thallium in copper at 650 K by r2SCAN → free energy of grain boundary segregation -0.710 eV, segregation energy at the most favourable site -1.13 eV, volume change per solute atom 12.2 Å³
bromine in copper at 550 K by r2SCAN → free energy of grain boundary segregation -1.14 eV, segregation energy at the most favourable site -1.35 eV, volume change per solute atom 11.8 Å³
gold in silver at 800 K by r2SCAN → free energy of grain boundary segregation -0.088 eV, segregation energy at the most favourable site -0.073 eV, volume change per solute atom 0.170 Å³
zinc in copper at 500 K by r2SCAN → free energy of grain boundary segregation -0.127 eV, segregation energy at the most favourable site -0.183 eV, volume change per solute atom 1.91 Å³